First-principles data

formula & system & theory & remark & E_IS relative to neutral site + H2(g) [eV] & apparent activation energy relative to the separated neutral site and gas-phase H2 [eV] & final-state energy, E_FS, with the bare neutral site and H2 in the gas phase as the energy zero [eV] \\
\hline
an O vacancy near the interface of SiO2 on Si0.5Ge0.5(001) strained to Si & 2.0 Å into the amorphous SiO2 from interface 1, total charge 0, reaction: Si-Si + H2 → Si-H + H-Si & r2SCAN+rVV10 & one path at one site in one model; may include a change elsewhere in the stack; not checked against measurements & 0.11 & 1.93 & -0.39 \\